DFT results

Crystal; Symmetry; Theory; Remark; Enthalpy of mixing ΔH_mix from the Cm end members In3Ga2Al3P8 and In3Ga2Al3N8 [meV/atom]
In3Ga2Al3PN7; Cm, no. 8; r²SCAN; doubtful: it includes the strain energy of another functional's geometry; 80.06